Computed values

| Formula | Case | Theory | Remark | Result |
|---|---|---|---|---|
| a free-standing (001) film of 6 cation layers cut from polar orthorhombic (Pca21) ZrO2 | polar axis c, 1×2 cell, with 2 × (OH⁻ added on the positive face and H⁺ added on the negative face) per 53 Å² cell | r2SCAN+rVV10 | not checked against measurements | d_1,2 (cation layers numbered from the P+ surface) 2.430 Å; d_2,3 (cation layers numbered from the P+ surface) 2.535 Å; d_3,4 (cation layers numbered from the P+ surface) 2.527 Å; d_4,5 (cation layers numbered from the P+ surface) 2.558 Å; d_5,6 (cation layers numbered from the P+ surface) 2.570 Å |
| a free-standing (100) film of 2 cation layers cut from non-polar orthorhombic (Pbcn) Hf0.5Zr0.5O2 | indexed on a 4.9 × 5.7 × 5.2 Å cell, Hf and Zr in alternate planes, bare | r2SCAN+rVV10 | not checked against measurements; the film left that phase as it relaxed, and what it became depends on the search | out-of-plane distance between metal-ion layers 1 and 2, numbered from each free surface and averaged over the two 2.705 Å |